Computed values

monoclinic HfO2 [P21/c], Nb on Hf's site next to Sc on Hf's site, charge +1, spin 1/2, about C1 symmetry, nucleus: Hf with 7 O at 2.05 to 2.23 Å, 2.23 Å from the atom with the most spin; HSE06 (remark: the isotropic part lacks core polarization); ¹⁷⁷Hf isotropic hyperfine parameter a$_{iso}$ -15.8 MHz; ¹⁷⁷Hf dipolar HFC A$_{dip}$ (A∥ = A$_{iso}$ + 2A_dip) -0.61 MHz